Calculated properties

| Compound | Space group | Case | Theory | Result |
|---|---|---|---|---|
| Li | Fm-3m | - | DFT-PBEsol | N(E) within ~0.4 eV of E_F 0.474 states/eV per atom |
| Ti8C5 | R-3m | neutral point defect V_C (site 1 of 3), supercell size: 26 atoms, chemical potential limit: Ti-rich | PET-MAD-S 1.6 (machine-learned potential) | energy of formation 0.71 eV |